{"compound": "rutile TiO2", "space_group": "P42/mnm", "system": "interstitial Co", "method": "DD-RSH-CAM", "remark": "a lower state may be missing; less sure for a partly filled d or f shell; a charge may not be stable; this method missed its lab check", "transition level above valence band (+4/+3) [eV]": 0.08, "transition level below conduction band (+4/+3) [eV]": 4.00}
{"compound": "gas-phase ZrFCl2 fragmenting into ZrCl2 and atomic fluorine", "method": "B2GP-PLYP-D3(BJ)//ωB97X-D3(BJ)", "remark": "not checked against measurements", "bond dissociation energy at 0 K [eV]": 6.81}
{"compound": "unsupported (010) nanosheet of 9 cation layers taken from the θ polymorph of Al2O3 (C2/m)", "system": "indexed with a = 11.8 Å, b = 2.9 Å, c = 5.6 Å, no adsorbates", "method": "one-shot HSE06 on r2SCAN+rVV10 orbitals and geometries", "remark": "not checked against measurements; the k-mesh can miss a band edge", "ionisation energy (mean of both faces) [eV]": 7.52, "electron affinity (mean of both faces) [eV]": 2.96, "calculated band gap (counting any surface states) [eV]": 4.55}
{"compound": "wurtzite AlN", "system": "oxygen interstitial, defects of charge -2 at 1×10²⁰ cm⁻³, no scattering by free electrons or holes, mean over crystal directions", "method": "HSE06 (partly with r2SCAN force constants) + T-matrix and Boltzmann transport", "remark": "the same calculation in r2SCAN missed its lab check on dopants that give free carriers; the defect's scattering is probably a little low", "reduction of the lattice thermal conductivity at 300 K [%]": 65, "added thermal resistivity at 300 K [m K/kW]": 5.5}
{"compound": "gaseous CoOBr2", "system": "name: dibromooxocobalt", "method": "PBE0-D3(BJ)//ωB97X-D3(BJ)", "electronic energy of the sextet relative to the quartet [eV]": 0.32}
{"compound": "titanium copper silicide (TiCuSi)", "space_group": "Pnma, #62", "system": "crystal structure from r2SCAN, cell edges b, a, c in order of increasing length", "method": "LAK + Boltzmann transport with a constant mean free path", "remark": "the same calculation in r2SCAN missed its lab check", "ordinary weak-field Hall coefficient at 295 K (negative if electron-like) (field along a) [×10⁻¹⁰ m³/C]": 1.95, "ordinary weak-field Hall coefficient at 295 K (negative if electron-like) (field along b) [×10⁻¹⁰ m³/C]": 5.47, "ordinary weak-field Hall coefficient at 295 K (negative if electron-like) (field along c) [×10⁻¹⁰ m³/C]": 1.43, "ordinary weak-field Hall coefficient at 295 K (negative if electron-like) (averaged over directions) [×10⁻¹⁰ m³/C]": 2.95}
{"compound": "gaseous Zr(NHMe)4", "system": "name: tetrakis(methylamido)zirconium", "method": "ωB97M-V//ωB97X-D3(BJ)", "remark": "more diffuse functions might bind the anion more; the ion is at best metastable", "Zr 4d share of the extra electron's orbital in the relaxed anion [%]": 50, "Zr 5s share of the extra electron's orbital in the relaxed anion [%]": 24, "N 2p share of the extra electron's orbital in the relaxed anion [%]": 4, "share of the extra electron's orbital in the relaxed anion that lies outside the free atoms' occupied shells [%]": 16, "root-mean-square radius of the extra electron's orbital in the relaxed anion [Å]": 2.6}
{"compound": "indium-doped germanium (Fd-3m) with a substitutional dopant concentration of 6.8×10²⁰ cm⁻³ (1.56 at.%)", "system": "periodic dopants in the neutral charge state, undoped r2SCAN lattice vectors, spin-orbit effects omitted, bottom of the conduction band taken at L", "method": "TASK on r2SCAN geometries", "remark": "not checked against measurements", "Fermi level below the valence band edge (undoped host with as many holes in jellium) [eV]": 0.360}
{"compound": "gaseous ZrHF2⁻", "system": "singlet, anion of: difluorohydridozirconium", "method": "PBE0-D3(BJ)//ωB97X-D3(BJ)", "electronic energy of the triplet relative to the singlet [eV]": 0.05}
{"compound": "monoclinic ZrO2(010) slab contacted on both sides by TiN(001), with a surplus of 5.5 O atoms nm⁻²", "system": "added Cl atom (bonded to 1 Ti at 2.39 Å and 2 Zr at 2.47 to 2.70 Å; 2.1 Å into the monoclinic ZrO2(010) from the electrode's outer plane) at Cl on O's site (2.1 Å into the monoclinic ZrO2(010) from the electrode's outer plane) in a stack", "method": "LAK ΔSCF on r2SCAN geometries", "remark": "atoms' shifts narrowly missed their lab check; one small model of the interface; the oxide's binding energies are probably too high", "core-level Cl 2p3/2 binding energy (from the Fermi level, calibrated to one measured line) [eV]": 199.36}
{"compound": "BaIrIn4", "space_group": "Pmma", "system": "r2SCAN structure, axes b < c < a", "method": "PBEsol + Boltzmann transport with a constant relaxation time", "remark": "the same calculation in r2SCAN missed its lab check on Hall coefficients for a constant mean free path", "ordinary weak-field Hall coefficient at 295 K (negative if electron-like) (field along a) [×10⁻¹⁰ m³/C]": 10.5, "ordinary weak-field Hall coefficient at 295 K (negative if electron-like) (field along b) [×10⁻¹⁰ m³/C]": 15.8, "ordinary weak-field Hall coefficient at 295 K (negative if electron-like) (field along c) [×10⁻¹⁰ m³/C]": 8.08, "ordinary weak-field Hall coefficient at 295 K (negative if electron-like) (averaged over directions) [×10⁻¹⁰ m³/C]": 11.5}
{"compound": "amorphous SiO2 surface bearing 4.1 OH groups per nm²", "system": "reaction C2H3O2* + H2O → AcOH + OH* at a full inhibitor layer of acetic acid (bound by AcOH + OH* → C2H3O2* + H2O; 3.4 per nm²), supercell area of 1.45 nm²", "method": "r2SCAN+rVV10", "remark": "one patch of a glass that a learned potential made; the slab has a lower form", "length of the new O-Si bond in the product [Å]": 1.62}
{"compound": "an interstitial O2 molecule in amorphous In-Ga-Zn oxide (In:Ga:Zn = 1:3:2)", "system": "Fermi level at the conduction band minimum, against O2 gas", "method": "DD-PBE0", "remark": "a learned potential made the glass; not checked against measurements, and a related check on crystals missed; without dispersion", "standard deviation over sites beside voids of the formation energy (charge 0) [eV]": 0.30, "standard deviation over sites beside voids of the formation energy (charge -1) [eV]": 0.24, "standard deviation over sites beside voids of the formation energy (charge -2) [eV]": 0.37}
{"compound": "COH(a) → OH(a) + C(a) on the iridium (111) surface", "method": "r2SCAN+rVV10//rev-vdW-DF2", "remark": "not checked against measurements", "reaction energy (each species adsorbed separately) [eV]": 0.68}
{"compound": "zinc-blende GaP", "space_group": "F-43m, #216", "system": "tungsten dopant on a gallium site, charge state +1, 2 unpaired electrons, free-carrier scattering neglected, defect concentration 1 × 10²⁰ cm⁻³", "method": "r2SCAN + T-matrix and Boltzmann transport", "remark": "this method missed its lab check on dopants that give free carriers; leaves out scattering by the defect's spin or reorientation", "mean phonon-defect scattering rate from the mass change alone (0.5 THz) [ns⁻¹]": 0.026, "mean phonon-defect scattering rate from the mass change alone (1 THz) [ns⁻¹]": 0.59, "mean phonon-defect scattering rate from the mass change alone (1.5 THz) [ns⁻¹]": 6.4, "mean phonon-defect scattering rate from the mass change alone (2 THz) [ns⁻¹]": 93, "mean phonon-defect scattering rate from the mass change alone (3 THz) [ns⁻¹]": 41}
{"compound": "the gas-phase oxidative addition Mo(CO)5 + HI → MoHI(CO)5", "method": "ωB97X-D3(BJ)", "Hirshfeld charge on the Mo in the first reactant [e]": 0.27, "I-H distance (reacting bond in the second reactant) [Å]": 1.61, "I-H Mayer bond order (reacting bond in the second reactant)": 0.99, "Hirshfeld charge on the I in the second reactant [e]": -0.06}